DFT results

Formula & Space group & System & Theory & Remark & Result & experimental value \\
\hline
RbZn2BO3Cl2 & R32, #155 & - & AM05 & - & min. optical phonon freq. at Γ (imag. as negative) 41.11 1/cm & - \\
defect chalcopyrite HgAl2Se4 & - & (110) in-plane biaxial strain of +3% & WC & - & theoretical band gap 1.21 eV & - \\
Y3TaO7 & Cmcm, #63 & under 4 GPa pressure & optB88-vdW & - & hole effective mass (harmonic mean over directions) 1.764 mₑ & - \\
Pb2F3Cl & R3m, #160 & - & DFT (PBEsol) & - & crystallographic density D_x 6.819 g/cm3; nearest-neighbor distance averaged over all atoms 2.524 angstrom; a-axis length 4.191 angstrom; unit-cell edge length c 24.35 angstrom; average distance from the Pb site to its first coordination shell 2.538 angstrom & - \\
ordered Sn0.375Si0.625 & R3m, #160 & using the Ge3Si5 cell parameters & WC & - & DOS near E_F (about ±0.2 eV) 0.105 states/eV per atom & - \\
AlB3N4 & Imm2, #44 & under 4.5 GPa pressure & r²SCAN+D3(BJ) & doubtful & hole effective mass (harmonic mean over directions) 1.140 mₑ & - \\
Hf4ZrC5 & R-3m & +2% biaxial strain in the (0001) plane & PET-OMat-S (machine-learned potential) & - & E_strain 14.82 meV atom⁻¹; mean in-plane stress σ_∥ (positive = tensile) 9.249 GPa & - \\
Na2SnO3 & Cmcm, #63 & - & MACE-MPA-0 (machine-learned potential) & - & E_f -1.74 eV atom⁻¹ & Na2SnO3 (phase not stated): formation enthalpy = -276 kcal/mol (298 K) \\